Q: What does r2SCAN+D3(BJ) give for CNH₆F (R3m)?
A: The volume is 8.0 Å³/atom.

Q: What does DFT-PBEsol give for AgCuPdSn (Pmmm)?
A: The density of states within about 0.2 eV of the Fermi level is 0.367 states/eV per atom and the mean Fermi velocity is 8.805 10⁵ m/s.

Task: estimate the DFT-HSE06 result for AlLiNiSc (F-43m).
Answer: energy of formation -0.47 eV/atom

Q: What does optB88-vdW give for PdB (Cmcm)?
A: The density of states within about 0.2 eV of the Fermi level is 0.387 states/eV per atom and the mean Fermi velocity is 5.264 10⁵ m/s.

Q: What does MACE-MPA-0 (machine-learned potential) give for CrVAs₂ (Pmc2₁)?
A: The shear modulus (Hill average) is 71.78 GPa, the Young's modulus (Hill average) is 170.7 GPa, the Poisson's ratio (Hill average) is 0.189, the longitudinal speed of sound in a polycrystal is 5.197 km/s, the transverse speed of sound in a polycrystal is 3.217 km/s and the elastic Debye temperature is 427.0 K.

Task: estimate the DFT-r2SCAN result for arsenopyrite-type FeAsSe.
Answer: volume 15.7 Å³/atom

Q: What does DFT-HSE06 give for ZnSr₂H₆ (I4/mmm)?
A: The energy of formation is -0.40 eV/atom.

Q: What does r2SCAN+rVV10 give for NiPdSn2S6 (Cm)?
A: The mean electron mass is 0.47 m_e.

Q: What does DFT-PBEsol give for KCsI₂O₆ (Pm) (ε_biax = +1.5% in the (001) plane, all other strains zero)?
A: The hole mass (harmonic mean over directions) is 0.731 m_e, the energy relative to the unstrained cell is 1.150 meV/atom and the mean in-plane stress, positive in tension is 0.915 GPa.

Task: estimate the MACE-MPA-0 (machine-learned potential) result for AgNi₄Ir (P3m1).
Answer: shear modulus (Hill average) 73.78 GPa, Young's modulus (Hill average) 196.6 GPa, elastic constant C11 354.5 GPa, elastic constant C12 188.6 GPa, elastic constant C13 107.6 GPa and elastic constant C33 280.5 GPa

Q: What does optB88-vdW give for Ni₅Ba₆O₁₅ (R32)?
A: The theoretical band gap is 0.31 eV.

Q: What does r2SCAN+rVV10 give for SnHg₂STeSe (Cmcm)?
A: The density of states within about 0.4 eV of the Fermi level is 0.321 states/eV per atom.